- AgIn$_{5}$Se$_{8}$ [P$\bar{4}$2m], Ag vacancy (VAg), in the growth limit that most favours this defect: r²SCAN+rVV10 with HSE06 band edges (remark: further charges may be stable) formation energy with Fermi level at valence band top (charge +1) 0.90 eV, formation energy with Fermi level at valence band top (charge 0) 0.86 eV, formation energy with Fermi level at valence band top (charge -1) 1.37 eV